formula	symmetry	system	method	remark	result
AlH2(CH3)* → AlH2* + CH3* on Al-terminated θ-CuAl2(001)	-	-	optB88-vdW//rev-vdW-DF2	the same calculation in rev-vdW-DF2 missed its lab check	activation barrier from the adsorbed reactant 0.57 eV; energy of the transition state relative to the gas-phase reactant -1.32 eV
rhombohedral ZnInGaO4	R3m	B-on-Ga substitution, ordered structure, neutral charge state, defect concentration 1×10²⁰ cm⁻³	HSE06 (partly with r²SCAN force constants) + T-matrix and Boltzmann transport	the same calculation in r2SCAN missed its lab check; the real, disordered material conducts heat much less well	mean phonon-defect scattering rate from the mass change alone (0.5 THz) 0.0037 ns⁻¹; mean phonon-defect scattering rate from the mass change alone (1 THz) 0.056 ns⁻¹; mean phonon-defect scattering rate from the mass change alone (1.5 THz) 0.27 ns⁻¹; mean phonon-defect scattering rate from the mass change alone (2 THz) 0.75 ns⁻¹; mean phonon-defect scattering rate from the mass change alone (3 THz) 1.1 ns⁻¹; mean phonon-defect scattering rate from the mass change alone (4 THz) 3.9 ns⁻¹
the reaction NH* → H* + N* on Al/Ir-terminated IrAl(110)	-	-	RPBE//rev-vdW-DF2	not checked against measurements	reaction energy (each species adsorbed separately) 0.49 eV
gaseous MoOCl2	-	name: dichlorooxomolybdenum	r²SCAN-D4//ωB97X-D3(BJ)	not checked against measurements	vertical ionization energy 9.23 eV; adiabatic ionization energy 8.97 eV; vertical electron affinity 1.80 eV; adiabatic electron affinity 1.91 eV; anion vertical detachment energy 1.97 eV
aqueous Ge(OH)3-OGeH3 + HF + H3O⁺ reaction (Ge–O cleavage, GeO2 cluster model)	-	3 further explicit waters, etchant at 1 mol/L, its parts already together, a second alternative to the lowest path found, associative path	ωB97M-V/C-PCM//B3LYP-D4	this method missed its lab check	Gibbs energy barrier at 25 °C (largest rise from the reactants or any minimum reached first) 46.9 kJ/mol
the gas-phase ion-pair formation e⁻ + SnO(OH)2 → Sn(OH)2⁺ + O⁻ + e⁻	-	-	r²SCAN-D4//ωB97X-D3(BJ)	not checked against measurements	thermochemical threshold energy at 0 K 10.31 eV
anatase TiO2 with 1 Sn for Ti in 8 formula units	-	(101) film at +2% biaxial strain, space group Cm, the ideal anatase cell's axes, single domain at 0 K and fixed strain	r²SCAN+rVV10 with PBEsol's Born charges and ε∞	this method missed its lab check	permittivity between fields of ±1 MV/cm (normal to the film) 43.1; polarization induced by 1 MV/cm (normal to the film, in the stiffer sense) 3.70 μC/cm²; energy density stored at 1 MV/cm (normal to the film, in the stiffer sense) 1.83 J/cm³
the gas-phase dissociation MoH(CO)5 → Mo(CO)5 + H	-	-	PBE0-D3(BJ)//ωB97X-D3(BJ)	not checked against measurements	bond dissociation energy at 0 K 1.49 eV
fluorinated (-111) facet of m-ZrO2 carrying 18.0 F per square nanometre	-	ligand transfer F* + Si(CH3)4 → CH3* + SiF(CH3)3, which hands CH3 to a top Zr atom (originally bonded to 5 F and 3 O), periodic surface cell, 1.33 nm² in area	r²SCAN+rVV10	not checked against measurements; other bonds change too; the product has a lower form; the starting site has a lower form; the surface is metastable, as it has a lower form	reaction energy (from the separated reactants to the separated products) 1.39 eV; desorption energy of the gaseous product 1.20 eV
Ru(CH2CHCHCH2)(PhEt) adsorbed on Ru(0001)	-	PhEt: ethylbenzene	optB88-vdW//rev-vdW-DF2	the same calculation in rev-vdW-DF2 missed its lab check on binding energies	harmonic free energy of adsorption at 10 Pa (200 °C) -1.92 eV; harmonic free energy of adsorption at 10 Pa (300 °C) -1.62 eV; harmonic free energy of adsorption at 10 Pa (400 °C) -1.32 eV
amorphous SiBCN with 8% H (modelled as Si28B24N54C8H10)	-	one NH3 molecule, at one cell's lowest site, centred 1.88 Å from the nearest atom of the undisturbed glass, closest contact N to B 1.57 Å	PBE0-D3(BJ) on r²SCAN+rVV10 geometries	not checked against measurements; the glass is a bond-switching model; for the intact gas, which may also react with the glass	solution energy (from the free gas, negative if bound) -1.44 eV
gas-phase reaction MoO2Br2 + Si(CH3)(OSiH3)3 → MoO(OSi(OSiH3)3)(CH3)Br2	-	second reactant: a molecular model of a methyl; surface modeled: a low-k organosilicate	ωB97X-D3(BJ)	-	Si-C distance (broken bond, in the product) 4.39 Å; Si-C Mayer bond order (broken bond, in the product) 0.00; Mo-C distance (new bond in the product) 2.16 Å; Mo-C Mayer bond order (new bond in the product) 1.07; Si-O distance (new bond in the product) 1.66 Å; Si-O Mayer bond order (new bond in the product) 1.03